- gaseous Co(NH2)(iPr-amd), name: amido(N,N'-diisopropylacetamidinato)cobalt: G0W0@ωB97X-D3(BJ)//ωB97X-D3(BJ) (remark: not checked against measurements) vertical ionization energy from occupied level 49 (counted from the HOMO, degenerate levels as one) 26.7 eV, vertical ionization energy from occupied level 50 (counted from the HOMO, degenerate levels as one) 28.9 eV